formula	space group	case	theory	result	measured
2H delafossite YCuO2	-	(10-10) facet	r2SCAN	γ_surf 0.87 J/m²	-
Cu3TiTe4	P-43m	(100) facet	r2SCAN+rVV10	γ_surf 0.56 J/m²	-
HfTaN2	P4/mmm	-	r2SCAN	V/N 11.1 Å³/atom	-
In2(NH2)S2Cl	Pmmn	(001) facet	HSE06, as a correction to r2SCAN+rVV10	IP (HSE06, most stable facet) 7.02 eV; E_vac − E_C (HSE06) 4.71 eV	-
brownmillerite-type Ca2Al2O5	-	-	HSE06	E_f -3.13 eV per atom	Ca2Al2O5 (phase not stated): formation enthalpy = -704 kcal/mol (298 K)
KMn8O16	P4/n	-	a learned potential, on slabs that it relaxed and DFT didn't	mean surface energy γ of the equilibrium morphology (slabs relaxed by ML force field, not by DFT) 0.73 J/m²; fractional contribution of the dominant facet family to the Wulff surface area, using MLFF-relaxed rather than DFT-relaxed slabs 69 %; Wulff shape flatness (MLIP-relaxed slabs, no DFT relaxation) 1; elongation of the Wulff construction from slabs optimized with a machine learning interatomic potential but not with DFT 2.25; equilibrium morphology sphericity (slabs optimised by ML potential, not by DFT) 0.83	-
Y5Ni8Cu4	Imm2	-	r2SCAN	total magnetic moment per atom 0.00 Bohr magnetons per atom	-
MgTi4VC4N2	P-3m1	-	r2SCAN	calculated bandgap energy 0.00 eV	-
Mg2MnTiN4	P2/m	-	PBEsol	E_f -1.04 eV per atom	-
ZnHfO3	R-3	(0001) surface	the study of adsorption in HSE06+D4 (starting from r2SCAN's structures)	E_ads(F) from HSE06+D4 2.48 eV	-
Ba3TaF11	Cmcm	-	r2SCAN+rVV10	E_f -4.03 eV per atom	-
Ga2Th2O7	Fd-3m	-	r2SCAN	density ρ 8.49 g/cc; energy above the convex hull of competing phases 265 meV/atom; energy of cohesion 6.34 eV per atom	-